beta′-MoO3, Cd-on-Mo substitution (4-fold site), 1 of 8 replaced by GGA-PBEsol => substitution energy 11.06 eV
Cd5ZnS5Te (P3m1), Ag substituting for Cd (site 3 of 5), 1 in 20 by SCAN0 (remark: doubtful) => net spin moment of the cell 0.000 μB, largest spin moment on one atom 0.000 μB
Yb2Ni4AsP3 (Amm2) by LDA (remark: doubtful: it includes the strain energy of another functional's geometry) => energy of mixing from YbNi2P2 and YbNi2As2 in the I4/mmm structure 3.958 meV/atom
TaMoN (P4/nmm), La-on-Ta substitution, 12.5% La substitution by r²SCAN => density of states within about 0.4 eV of the Fermi level 0.261 states/eV per atom
NiRhF6 (R-3), Mg-on-Ni substitution, 1 of 4 replaced by GGA-PBEsol => substitution energy -5.36 eV
Mn3CuSn2S8 (R3m), neutral Cu-on-S antisite (4-fold site), 28-atom cell by PBEsol+DMFT => largest lasting moment of a d shell in the paramagnet 2.822 μB, largest instantaneous moment of a d shell 3.165 μB
K2CdPbO4 (P2/m), neutral interstitial H, 32-atom supercell, referenced to the pure elements by MACE-MPA-0 (machine-learned potential) => formation energy -0.69 eV
Ti6PtNiSi8 (Pm), neutral Ni-on-Si antisite defect (site 7 of 8), 32 atoms/cell by optB86b-vdW => density of states within about 0.4 eV of the Fermi level 0.626 states/eV per atom
ordered GaAs0.125Sb0.875 (Amm2), neutral As-on-Sb antisite defect (site 3 of 4), 32 atoms/cell by r²SCAN => mean outward shift of the defect site's first shell of neighbours -0.131 Å, largest shift of a host atom 0.147 Å
VBr2I (Cmcm), Cl substituting for Br, 1 in 16 by r2SCAN+D3(BJ) => net spin moment of the cell 16 μB, largest spin moment on one atom 1.944 μB
AlInGa6Te4Se4 (P1) by HSE06+D3 => mean distance from Al to its 4 nearest neighbours 2.582 Å
Mg2RhCoSb2 (Ibam) by HISS => magnetic moment 0.26 μB/atom